Calculated properties

rev-vdW-DF2 run on reaction CH* → C* + H* on Ni/Si-terminated NiSi(111) precovered with 7.8 Si per nm², simulation cell of 1.16 nm² in the surface plane (remark: this method missed its lab check on clean surfaces' barriers) finished: ΔETS relative to the clean surface (gas-phase reference for both) = 0.09 eV
optB88-vdW//rev-vdW-DF2 run on reaction Rh(acac)3* + O* → Rh(CH3C(O)CHC(CH2)O)(acac)2* + OH* on Rh(111) precovered with 5.1 O per nm², 1.57 nm² cell, acac: acetylacetonate (remark: the same calculation in rev-vdW-DF2 missed its lab check on clean surfaces' barriers; the clean surface's cell may differ in width) finished: ΔETS relative to the clean surface (gas-phase reference for both) = 1.58 eV
r2SCAN+rVV10//rev-vdW-DF2 run on elementary step MoO2Cl2* + Si* ⟶ MoO2Cl* + SiCl* on Si-precovered Mo(110) at 10.7 Si per nm², simulation cell of 1.12 nm² in the surface plane (remark: the same calculation in rev-vdW-DF2 missed its lab check on clean surfaces' barriers; the surface itself rearranges; the clean surface's value is doubtful) finished: ΔETS relative to the clean surface (gas-phase reference for both) = 2.75 eV
rev-vdW-DF2 run on reaction H2* → 2 H* on Al-terminated θ-CuAl2(001) precovered with 2.7 (Cp) per nm², simulation cell of 1.83 nm² in the surface plane (remark: this method missed its lab check on clean surfaces' barriers; the clean surface's cell may differ in width) finished: ΔETS relative to the clean surface (gas-phase reference for both) = 0.40 eV